tetragonal Y3Au2 in P4/mbm, no. 127 by r²SCAN -> volume-specific absorption cross-section σ_abs/V of a small sphere in H₂O (400–700 nm) 34 μm²/μm³, volume-specific absorption cross-section σ_abs/V of a small sphere in H₂O (700–1350 nm) 4.2 μm²/μm³